Computed values

| Formula | Symmetry | Functional | Result | experiment |
|---|---|---|---|---|
| rhombohedral EuAl2As2O7 | No. 155 | r2SCAN + spin-orbit coupling | magnetic anisotropy energy density 0.12 MJ/m³; E_MCA 0.14 meV per magnetic atom | - |
| tetragonal ScFeRu4Ga2 | No. 123 | r2SCAN + spin-orbit coupling | magnetic anisotropy energy density 0.67 MJ/m³; E_MCA 0.47 meV per magnetic atom | - |
| tetragonal Ni15CuSn4 | No. 123 | r2SCAN + spin-orbit coupling | magnetic anisotropy energy density 0.090 MJ/m³; E_MCA 0.028 meV per magnetic atom | - |
| tetragonal V5FeIr4 | No. 123 | r2SCAN + spin-orbit coupling | magnetic anisotropy energy density 0.0030 MJ/m³; E_MCA 0.0013 meV per magnetic atom | - |
| orthorhombic NbVGa | No. 74 | r2SCAN + spin-orbit coupling | magnetic anisotropy energy density 0.019 MJ/m³; E_MCA 0.0055 meV per magnetic atom | - |
| cubic Fe2HfSn | No. 225 | r2SCAN + spin-orbit coupling | magnetic anisotropy energy density 4.15 MJ/m³; E_MCA 0.81 meV per magnetic atom | - |
| tetragonal FeCo2GaN | No. 123 | r2SCAN + spin-orbit coupling | magnetic anisotropy energy density -0.59 MJ/m³; E_MCA -0.064 meV per magnetic atom | - |
| monoclinic Fe5Ge3 | No. 15 | r2SCAN + spin-orbit coupling | magnetic anisotropy energy density 0.23 MJ/m³; E_MCA 0.030 meV per magnetic atom; magnetic anisotropy field H_K 0.42 T; magnetic hardness parameter 0.39; theoretical (BH)_max 319 kJ/m³ | Fe5Ge3 (hexagonal, P63/mmc): magnetic anisotropy constant -0.85 MJ/m³ (77 K, K1) |
| orthorhombic LaFe10Si2 | No. 71 | r2SCAN + spin-orbit coupling | magnetic anisotropy energy density 0.32 MJ/m³; E_MCA 0.035 meV per magnetic atom; magnetic anisotropy field H_K 0.50 T; magnetic hardness parameter 0.39; theoretical (BH)_max 451 kJ/m³ | - |
| monoclinic FeRh4 | No. 12 | r2SCAN + spin-orbit coupling | magnetic anisotropy energy density 0.43 MJ/m³; E_MCA 0.18 meV per magnetic atom | - |
| tetragonal Ti3Co2Ni | No. 123 | r2SCAN + spin-orbit coupling | magnetic anisotropy energy density -0.10 MJ/m³; E_MCA -0.025 meV per magnetic atom | - |
| rhombohedral YHf2Fe9 | No. 166 | r2SCAN + spin-orbit coupling | magnetic anisotropy energy density -0.17 MJ/m³; E_MCA -0.021 meV per magnetic atom | - |
| Ni5Pd3 | P4/mmm | r2SCAN + spin-orbit coupling | magnetic anisotropy energy density -0.42 MJ/m³; E_MCA -0.052 meV per magnetic atom | - |
| Cr3Rh4Si | I4/mmm | r2SCAN + spin-orbit coupling | magnetic anisotropy energy density -2.73 MJ/m³; E_MCA -0.61 meV per magnetic atom | - |
| ZrMnAs | Pnma | r2SCAN + spin-orbit coupling | magnetic anisotropy energy density 0.043 MJ/m³; E_MCA 0.013 meV per magnetic atom | - |
| monoclinic Y2MgMnO6 | No. 12 | r2SCAN + spin-orbit coupling | magnetic anisotropy energy density 0.019 MJ/m³; E_MCA 0.013 meV per magnetic atom | - |
| V3Al | P4/mmm | r2SCAN + spin-orbit coupling | magnetic anisotropy energy density -0.0055 MJ/m³; E_MCA -0.0010 meV per magnetic atom | - |
| orthorhombic Zr2Fe5AlB2 | No. 55 | r2SCAN + spin-orbit coupling | magnetic anisotropy energy density 0.68 MJ/m³; E_MCA 0.10 meV per magnetic atom | - |
| monoclinic VTeS2 | No. 10 | r2SCAN + spin-orbit coupling | magnetic anisotropy energy density 0.22 MJ/m³; E_MCA 0.12 meV per magnetic atom | - |
| rhombohedral Nb3Co8Al | No. 160 | r2SCAN + spin-orbit coupling | magnetic anisotropy energy density -0.012 MJ/m³; E_MCA -0.0015 meV per magnetic atom | - |
| Cr3N2 | R-3c | r2SCAN + spin-orbit coupling | magnetic anisotropy energy density 0.15 MJ/m³; E_MCA 0.015 meV per magnetic atom; magnetic anisotropy field H_K 0.72 T; magnetic hardness parameter 0.84; theoretical (BH)_max 51 kJ/m³ | - |
| tetragonal MnPd4 | No. 87 | r2SCAN + spin-orbit coupling | magnetic anisotropy energy density 0.18 MJ/m³; E_MCA 0.085 meV per magnetic atom | - |
| orthorhombic RuO2F | No. 52 | r2SCAN + spin-orbit coupling | magnetic anisotropy energy density 1.28 MJ/m³; E_MCA 0.42 meV per magnetic atom | - |
| tetragonal Mo4Cr5 | No. 139 | r2SCAN + spin-orbit coupling | magnetic anisotropy energy density -0.31 MJ/m³; E_MCA -0.049 meV per magnetic atom | - |
| Sc2Fe2In | C2/m | r2SCAN + spin-orbit coupling | magnetic anisotropy energy density 0.38 MJ/m³; E_MCA 0.11 meV per magnetic atom | - |
| hexagonal Co2Ta9S6 | No. 189 | r2SCAN + spin-orbit coupling | magnetic anisotropy energy density 0.36 MJ/m³; E_MCA 0.34 meV per magnetic atom | - |
| YV2Co10 | Immm | r2SCAN + spin-orbit coupling | magnetic anisotropy energy density 0.90 MJ/m³; E_MCA 0.090 meV per magnetic atom; magnetic anisotropy field H_K 2.1 T; magnetic hardness parameter 0.98; theoretical (BH)_max 235 kJ/m³ | - |
| tetragonal VPd9Ag2 | No. 123 | r2SCAN + spin-orbit coupling | magnetic anisotropy energy density 0.11 MJ/m³; E_MCA 0.12 meV per magnetic atom | - |
| tetragonal La2CoPdN | No. 123 | r2SCAN + spin-orbit coupling | magnetic anisotropy energy density 0.14 MJ/m³; E_MCA 0.088 meV per magnetic atom | - |
| orthorhombic ZrMn2CP | No. 63 | r2SCAN + spin-orbit coupling | magnetic anisotropy energy density 0.55 MJ/m³; E_MCA 0.11 meV per magnetic atom | - |
| tetragonal Sc3Co2Pt | No. 123 | r2SCAN + spin-orbit coupling | magnetic anisotropy energy density -0.10 MJ/m³; E_MCA -0.032 meV per magnetic atom | - |
| cubic TaNbMnFe | No. 216 | r2SCAN + spin-orbit coupling | magnetic anisotropy energy density 1.87 MJ/m³; E_MCA 0.67 meV per magnetic atom | - |